Calculated properties

When the gas-phase abstraction Cu(P(CH3)3)(acac) + H → Cu(P(CH2)(CH3)2)(acac) + H2 (acac: acetylacetonate) is calculated with ωB97M-V//ωB97X-D3(BJ) (remark: this method missed its lab check on activation energies), the activation enthalpy at 298 K relative to the separated reactants on the doublet surface is 35.1 kJ mol⁻¹.